| Compound | Symmetry | Theory | Remark | Result |
|---|---|---|---|---|
| L12 Pt<sub>3</sub>Pb | - | HSE06 + SOC | - | n<sub>i</sub>(300 K) 4e+20 per cm³; n<sub>i</sub>(600 K) 5.3e+20 per cm³; n<sub>i</sub>(900 K) 6.8e+20 per cm³ |
| BaCuN | C2/c | r²SCAN + SOC | The undoped crystal's own electrons and holes change the coefficient by 10 μV/K or more up to 10²⁰ per cm³ at 300 K, up to 10²⁰ at 600 K and up to 10²¹ at 900 K, and the second set's often at heavier doping and lower temperature too. Those values, of which some even have their sign reversed, hang on the gap, and on giving electrons and holes the same relaxation time. r2SCAN can close a real gap. HSE06 gives these bands a gap of 0.55 eV | n<sub>i</sub>(300 K) 1.6e+19 per cm³; n<sub>i</sub>(600 K) 4.7e+19 per cm³; n<sub>i</sub>(900 K) 9.2e+19 per cm³ |
| TaRuAs | F-43m, No. 216 | HSE06 + SOC | - | n<sub>i</sub>(900 K) 4.3e+16 per cm³ |
| AgPS | Pnma | HSE06 + SOC | - | n<sub>i</sub>(600 K) 1.6e+16 per cm³; n<sub>i</sub>(900 K) 5e+17 per cm³ |
| Cu<sub>2</sub>ZnSiSe<sub>2</sub>S<sub>2</sub> | Fmm2, No. 42 | r²SCAN + SOC | - | n<sub>i</sub>(900 K) 3.3e+16 per cm³ |
| cubic inverse perovskite Ca<sub>3</sub>GeO | - | HSE06 + SOC | - | n<sub>i</sub>(300 K) 7.4e+14 per cm³; n<sub>i</sub>(600 K) 1.8e+17 per cm³; n<sub>i</sub>(900 K) 1.7e+18 per cm³ |
| HfS2 | P63/mmc | HSE06 + SOC | - | n<sub>i</sub>(900 K) 2.5e+15 per cm³ |
| ZnIn2Te4 | P-42m | r²SCAN + SOC | The undoped crystal's own electrons and holes change the coefficient by 10 μV/K or more up to 10¹⁸ per cm³ at 900 K, and the second set's often at heavier doping and lower temperature too. Those values hang on the gap, and on giving electrons and holes the same relaxation time. r2SCAN usually makes a gap too narrow. HSE06 gives these bands a gap of 1.23 eV | n<sub>i</sub>(600 K) 3.1e+15 per cm³; n<sub>i</sub>(900 K) 1.5e+17 per cm³ |
| Ba<sub>2</sub>ZnBiSb | Cmc2<sub>1</sub>, No. 36 | HSE06 + SOC | - | n<sub>i</sub>(300 K) 1.5e+16 per cm³; n<sub>i</sub>(600 K) 6.6e+17 per cm³; n<sub>i</sub>(900 K) 3.9e+18 per cm³ |
| tetragonal Pb<sub>3</sub>O<sub>4</sub> | - | r²SCAN + SOC | - | n<sub>i</sub>(900 K) 1.3e+16 per cm³ |
| Hg<sub>3</sub>Se<sub>2</sub>S | Cc, No. 9 | HSE06 + SOC | - | n<sub>i</sub>(300 K) 7.8e+17 per cm³; n<sub>i</sub>(600 K) 3e+18 per cm³; n<sub>i</sub>(900 K) 7.1e+18 per cm³ |
| CuAlTeS | I212121 | HSE06 + SOC | - | n<sub>i</sub>(900 K) 1.5e+15 per cm³ |
| Ba<sub>3</sub>GeO | Pnma, No. 62 | HSE06 + SOC | - | n<sub>i</sub>(300 K) 2.1e+14 per cm³; n<sub>i</sub>(600 K) 1.9e+17 per cm³; n<sub>i</sub>(900 K) 2.8e+18 per cm³ |
| CuZn2GaTe4 | I-42m | r²SCAN + SOC | The undoped crystal's own electrons and holes change the coefficient by 10 μV/K or more up to 10¹⁸ per cm³ at 900 K, and the second set's often at heavier doping and lower temperature too. Those values hang on the gap, and on giving electrons and holes the same relaxation time. r2SCAN usually makes a gap too narrow. HSE06 gives these bands a gap of 1.54 eV | n<sub>i</sub>(600 K) 1.9e+15 per cm³; n<sub>i</sub>(900 K) 1.1e+17 per cm³ |
| orthorhombic Ca<sub>2</sub>Si | - | r²SCAN + SOC | The undoped crystal's own electrons and holes change the coefficient by 10 μV/K or more up to 10¹⁸ per cm³ at 600 K and up to 10¹⁹ at 900 K, and the second set's often at heavier doping and lower temperature too. Those values, of which some even have their sign reversed, hang on the gap, and on giving electrons and holes the same relaxation time. r2SCAN usually makes a gap too narrow. HSE06 gives these bands a gap of 0.71 eV | n<sub>i</sub>(300 K) 3.5e+14 per cm³; n<sub>i</sub>(600 K) 2.1e+17 per cm³; n<sub>i</sub>(900 K) 2.9e+18 per cm³ |
| BaMgAs2 | Fmm2 | HSE06 + SOC | - | n<sub>i</sub>(300 K) 5.8e+17 per cm³; n<sub>i</sub>(600 K) 5.3e+18 per cm³; n<sub>i</sub>(900 K) 1.9e+19 per cm³ |